Computed values

compound; symmetry; system; theory; remark; result
α-Al2O3; R-3c; Pt_Al, spin-polarized, total moment 1 μB at charge state -4 and 0 μB at charge state -5; HSE06; "it has rearranged away from the named sites; one charge is never the lowest (negative U); the same atoms are lower as another defect; an unsure charge correction; such values missed their lab check"; "relaxation energy in charge state -4, from the equilibrium geometry of charge state -5 1.89 eV; relaxation energy in charge state -5, from the equilibrium geometry of charge state -4 2.28 eV"
4H-SiC; P6_3mc; H_i–P_C center, at the h site of C, total magnetic moment 0 μ_B for q = +2 and 1 μ_B for q = +1, metastable configuration for q = +2; HISS; "one charge is never the lowest (negative U); the pair isn't bound at some charges; such values missed their lab check"; relaxation energy in charge state +2, from the equilibrium geometry of charge state +1 2.07 eV
monoclinic HfO2; -; Si_Hf–Nb_Hf center, overall spin moment 2 μB when the defect charge is -1, 1 μB when it is -2, metastable arrangement when it is -2; DD-r²SCAN; "from an extrapolated curve; such values missed their lab check"; "relaxation energy in charge state -2, from the equilibrium geometry of charge state -1 0.78 eV; SHR in charge state -2, from the geometry of charge state -1 22"
wurtzite GaN; P6_3mc; F_i–P_N center, overall spin moment 0 μB when the defect charge is +3, 1 μB when it is +2, metastable arrangement when it is +2; r2SCAN; "it has rearranged away from the named sites; one charge is never the lowest (negative U); such values missed their lab check"; "relaxation energy in charge state +3, from the equilibrium geometry of charge state +2 1.07 eV; SHR in charge state +3, from the geometry of charge state +2 46; effective phonon energy ħΩ in charge state +3, along the +3/+2 configuration coordinate 21 meV; effective phonon energy ħΩ in charge state +2, along the +3/+2 configuration coordinate 23 meV; emission linewidth at 0 K for hole capture by the +2 charge state 0.42 eV"
diamond cubic Si; Fd-3m; N_i–As_Si center, spin-polarized, total moment 0 μB at charge state +2 and 1 μB at charge state +1; DD-r²SCAN; "one charge is never the lowest (negative U); the pair isn't bound at some charges; such values missed their lab check"; "relaxation energy in charge state +2, from the equilibrium geometry of charge state +1 0.14 eV; SHR in charge state +2, from the geometry of charge state +1 5.8; effective phonon energy ħΩ in charge state +2, along the +2/+1 configuration coordinate 24 meV; relaxation energy in charge state +1, from the equilibrium geometry of charge state +2 0.10 eV; SHR in charge state +1, from the geometry of charge state +2 4.0; effective phonon energy ħΩ in charge state +1, along the +2/+1 configuration coordinate 25 meV"
rutile (TiO2); -; W_Ti, spin-polarized, total moment 1 μB at charge state +1 and 2 μB at charge state 0; DD-r²SCAN; "depends on the cell's size; such values missed their lab check"; "relaxation energy in charge state +1, from the equilibrium geometry of charge state 0 0.86 eV; SHR in charge state +1, from the geometry of charge state 0 16; effective phonon energy ħΩ in charge state +1, along the +1/0 configuration coordinate 47 meV; effective phonon energy ħΩ in charge state 0, along the +1/0 configuration coordinate 40 meV"
beta-Ga2O3; C2/m; P on O's site, on the O site with 3 Ga neighbours at a mean 1.91 Å, net spin 0 μB at charge +3 and 1 μB at charge +2, in a metastable form at charge +3; r2SCAN; "it has rearranged away from the named sites; one charge is never the lowest (negative U); from an extrapolated curve; such values missed their lab check"; "relaxation energy in charge state +2, from the equilibrium geometry of charge state +3 1.96 eV; SHR in charge state +2, from the geometry of charge state +3 52"